bare TiN(100), reaction NiCp2 → Ni(C5H5)* + C5H5* (NiCp2 = bis(cyclopentadienyl)nickel), 1.16 nm² cell
functional: optB88-vdW//r²SCAN+rVV10
remark: r2SCAN+rVV10 missed its lab check on barriers; from a constrained structure, not a true saddle
transition-state energy (relative to the separated reactants): -1.72 eV

bare Cu(111) surface, reaction Co(iPr-amd)2 → C16H33CoN4* + H* (by C-H scission; Co(iPr-amd)2 = bis(N,N'-diisopropylacetamidinato)cobalt), cell footprint 1.48 nm²
functional: RPBE//r²SCAN+rVV10
remark: r2SCAN+rVV10 missed its lab check on barriers
transition-state energy (relative to the separated reactants): 2.99 eV